Computed values

[transition-state theory on ωB97M-V//r2SCAN+rVV10] a-HfO2 slab with 6.7 surface OH per nm², reaction [C3H4F3S]* + HfCl4 → Cl* + [C3H4F3S]HfCl3 at a full inhibitor layer of CF3C2H4SH (bound by CF3C2H4SH + OH* → C3H4SF3* + H2O; 3.3 per nm²), in-plane cell area 1.19 nm², pressure of the gas 10 Pa (remark: not checked against measurements; from a constrained structure, not a true saddle; one patch of a glass that a learned potential made; the constraint may raise the top; the products lie above the transition state; with estimated vibrations): log k (base 10, k in s⁻¹) for the surface reaction from the adsorbed state at 250 °C = 5.2